Computed values

formula & space group & system & method & remark & result \\
\hline
wurtzite AlSb & - & Al_Sb center & r2SCAN+rVV10 with HSE06 band edges & further charges may be stable & unpaired electron number in the q = -1 state 1; unpaired electron number in the q = -2 state 0.00 \\
NiV2Se4S2 & C2/m & - & r2SCAN+rVV10 & - & E_exf 25.3 meV/Å²; exfoliation energy 79 meV per atom; density of states D(EF) of the free-standing layer 0.26 per eV per atom; monolayer band overlap 0.56 eV; single-layer work function Φ 5.46 eV \\